We ran DFT (LDA) on wurtzite GaN with Mg on 25% of the cation sites and W on 8.33% of the cation sites (stress-free, one quasi-random Ga32Mg12W4N48 cell) (remark: not checked against measurements; the gap is narrow, which makes responses unsure) and found that its electromechanical coupling factor kt² is 3.8 %.
We ran r2SCAN+rVV10 on wurtzite GaN with 8.33% Y on the cation sublattice ((0001) film, -2% epitaxial strain, one Ga44Y4N48 SQS supercell) (remark: not checked against measurements) and found that its electromechanical coupling factor kt² is 1.7 %.
When wurtzite-type GaN with calcium substituted on 8.33% and titanium on 8.33% of the cation sites ((0001) film, -2% epitaxial strain, one Ga40Ca4Ti4N48 SQS supercell) is calculated with DFT-PBEsol (remark: not checked against measurements), the electromechanical coupling factor kt² is 1.9 %.
When wurtzite AlN with Mg on 12.5% of the cation sites and Zr on 12.5% of the cation sites, with the dopants filling adjacent basal planes in turn (stress-free, Al36Mg6Zr6N48 cell) is calculated with DFT (r2SCAN) (remark: the same calculation in r2SCAN+rVV10 missed its lab check), the electromechanical coupling factor kt² is 5.4 %.
We ran DFT (r2SCAN) on wurtzite Al0.67Sc0.33N with Zn on 2.08% of the cation sites and Si on 2.08% of the cation sites (stress-free, one quasi-random Al30Sc16SiZnN48 cell) (remark: the same calculation in r2SCAN+rVV10 missed its lab check) and found that its electromechanical coupling factor kt² is 19.1 %.
When wurtzite AlN with B on 4.17% of the cation sites ((0001) film at 0% biaxial strain, one quasi-random Al46B2N48 cell) is calculated with DFT-PBEsol (remark: the same calculation in r2SCAN+rVV10 missed its lab check), the electromechanical coupling factor kt² is 7.1 %.
We ran DFT-PBEsol on wurtzite AlN with B on 8.33% of the cation sites ((0001) film at -2% biaxial strain, one quasi-random Al44B4N48 cell) (remark: the same calculation in r2SCAN+rVV10 missed its lab check) and found that its electromechanical coupling factor kt² is 3.1 %.
We ran DFT (r2SCAN) on column-ordered wurtzite AlN with dopants occupying complete c-axis columns (Mg on 12.5% and Hf on 12.5% of all cation sites) (no external stress, supercell composition Al36Mg6Hf6N48) (remark: the same calculation in r2SCAN+rVV10 missed its lab check) and found that its electromechanical coupling factor kt² is 11.5 %.
When wurtzite-type AlN with strontium substituted on 4.17% and germanium on 4.17% of the cation sites (fully relaxed Al44Sr2Ge2N48 supercell, one special quasi-random structure) is calculated with DFT (r2SCAN) (remark: the same calculation in r2SCAN+rVV10 missed its lab check), the electromechanical coupling factor kt² is 6.0 %.
When wurtzite Al0.83Sc0.17N with 8.33% Y on the cation sublattice (fully relaxed Al36Sc8Y4N48 supercell, one special quasi-random structure) is calculated with hybrid DFT (HSE06) (remark: the same calculation in r2SCAN+rVV10 missed its lab check), the electromechanical coupling factor kt² is 15.4 %.
We ran DFT (r2SCAN) on wurtzite-type AlN with zinc substituted on 8.33% and tin on 8.33% of the cation sites (fully relaxed Al40Zn4Sn4N48 supercell, one special quasi-random structure) (remark: the same calculation in r2SCAN+rVV10 missed its lab check) and found that its electromechanical coupling factor kt² is 6.6 %.
When wurtzite ZnO with 4.17% Cd on the cation sublattice (fully relaxed Zn46Cd2O48 supercell, one special quasi-random structure) is calculated with DFT (LDA) (remark: not checked against measurements), the electromechanical coupling factor kt² is 7.7 %.